{"compound": "SnInBr2Cl", "space_group": "Imm2, No. 44", "method": "r2SCAN+rVV10 shifted to the HSE06 gap", "long-wavelength refractive index": 2.65, "ε∞": 7.00, "RI at 589 nm": 2.77, "zero-frequency electronic birefringence Δn(0)": 0.391, "birefringence (λ = 589 nm)": 0.186, "photon energy at which the direct absorption coefficient reaches 1 μm⁻¹ [eV]": 1.09}
{"compound": "Cs2LiAsI6", "space_group": "Fm-3m", "method": "r2SCAN shifted to the HSE06 gap+SOC", "long-wavelength refractive index": 2.40, "ε∞": 5.75, "RI at 589 nm": 2.87, "photon energy at which the direct absorption coefficient reaches 1 μm⁻¹ [eV]": 2.22, "calculated onset energy in excess of the band gap Eg [eV]": 0.30, "photon energy at which the direct absorption coefficient reaches 10 μm⁻¹ [eV]": 2.43}
{"compound": "LuCl3", "space_group": "C2/m, No. 12", "method": "r2SCAN+rVV10 shifted to the HSE06 gap", "long-wavelength refractive index": 1.76, "ε∞": 3.09, "RI at 589 nm": 1.79, "zero-frequency electronic birefringence Δn(0)": 0.027, "birefringence (λ = 589 nm)": 0.030, "Abbe no.": 42}
{"compound": "C12H8N4NiO2", "space_group": "P21/c, No. 14", "method": "r2SCAN+rVV10 shifted to the HSE06 gap", "long-wavelength refractive index": 1.86, "ε∞": 3.46, "RI at 589 nm": 1.94, "zero-frequency electronic birefringence Δn(0)": 0.306, "birefringence (λ = 589 nm)": 0.348, "Abbe no.": 12}
{"compound": "HfSrN2", "space_group": "I-42d, No. 122", "method": "r2SCAN shifted to the HSE06 gap", "long-wavelength refractive index": 2.32, "ε∞": 5.37, "RI at 589 nm": 2.42, "zero-frequency electronic birefringence Δn(0)": 0.040, "birefringence (λ = 589 nm)": 0.035, "Abbe no.": 17}
{"compound": "GaNaSi2O6", "space_group": "C2/c, No. 15", "method": "r2SCAN shifted to the HSE06 gap", "long-wavelength refractive index": 1.66, "ε∞": 2.75, "RI at 589 nm": 1.67, "zero-frequency electronic birefringence Δn(0)": 0.009, "birefringence (λ = 589 nm)": 0.009, "Abbe no.": 76}
{"compound": "AcKS2", "space_group": "R-3m, No. 166", "method": "r2SCAN+rVV10 shifted to the HSE06 gap", "long-wavelength refractive index": 2.07, "ε∞": 4.28, "RI at 589 nm": 2.15, "zero-frequency electronic birefringence Δn(0)": 0.094, "birefringence (λ = 589 nm)": 0.112, "Abbe no.": 18}
{"compound": "NbLaO4", "space_group": "P2/c, No. 13", "method": "r2SCAN shifted to the HSE06 gap", "long-wavelength refractive index": 2.09, "ε∞": 4.39, "RI at 589 nm": 2.14, "zero-frequency electronic birefringence Δn(0)": 0.133, "birefringence (λ = 589 nm)": 0.147, "Abbe no.": 35, "experiment": "NbLaO4 (C2/c): refractive index 2.2 (at 589 nm, greatest principal value)"}
{"compound": "schuetteite (Hg3O6S)", "space_group": "P3121, No. 152", "method": "r2SCAN+rVV10 shifted to the HSE06 gap", "long-wavelength refractive index": 2.00, "ε∞": 4.00, "RI at 589 nm": 2.06, "zero-frequency electronic birefringence Δn(0)": 0.135, "birefringence (λ = 589 nm)": 0.143, "photon energy at which the direct absorption coefficient reaches 1 μm⁻¹ [eV]": 2.68}
{"compound": "MgLi2GeO4", "space_group": "Pmn21, No. 31", "method": "r2SCAN shifted to the HSE06 gap", "long-wavelength refractive index": 1.65, "ε∞": 2.73, "RI at 589 nm": 1.67, "zero-frequency electronic birefringence Δn(0)": 0.006, "birefringence (λ = 589 nm)": 0.007, "Abbe no.": 53}
{"compound": "TlGeIBr2", "space_group": "Cm, No. 8", "method": "r2SCAN+rVV10 shifted to the HSE06 gap", "long-wavelength refractive index": 2.60, "ε∞": 6.78, "RI at 589 nm": 2.94, "zero-frequency electronic birefringence Δn(0)": 0.305, "birefringence (λ = 589 nm)": 0.451, "photon energy at which the direct absorption coefficient reaches 1 μm⁻¹ [eV]": 1.13}
{"compound": "elpasolite-type N2H8NaCrF6", "method": "r2SCAN+U shifted to the HSE06 gap", "long-wavelength refractive index": 1.46, "ε∞": 2.13, "RI at 589 nm": 1.47, "Abbe no.": 83, "photon energy at which the direct absorption coefficient reaches 1 μm⁻¹ [eV]": 8.51, "calculated onset energy in excess of the band gap Eg [eV]": 2.62}